First-principles data

crystal, space group, case, functional, result
(001)-oriented HfTa2C3 surface, Immm, 9.6 Å film, PBEsol, mean density of states in a window of roughly ±0.2 eV centred on EF 0.359 states/eV per atom
(001)-oriented B1 HfN surface, -, 11.3 Å film, PBE+rVV10L, mean density of states in a window of roughly ±0.2 eV centred on EF 0.330 states/eV per atom
InAl2P2As, P3m1, "neutral vacancy on the arsenic sublattice (V_{As}), 24-atom cell", PBEsol, average nearest-neighbor outward relaxation at the defect site -0.220 angstrom; maximum atomic displacement in the host lattice 0.418 angstrom
BaSrF4, R-3m, -, HSE06@PBE, calculated maximum bandgap in the neighbourhood of the Fermi energy 8.567 eV; calculated highest occupied to lowest unoccupied eigenvalue gap 8.567 eV